Simulation summary

## calcite CaCO3 [R-3c]
r2SCAN results
heat of formation: -2.43 eV/atom
observed: formation enthalpy -1206.9 kJ/mol (calcite)

## Lu2MnPt2 [Cmce, orthorhombic]
r2SCAN results
heat of formation: -1.05 eV/atom